Calculated properties

DFT-PBEsol gives InCsS₂ [I4̄m2] a mean long-wavelength refractive index of 2.274. DFT-PBEsol gives LuLaO₃ [P6̄m2] a mean long-wavelength refractive index of 1.935 and a birefringence (n_e − n_o) of 0.275.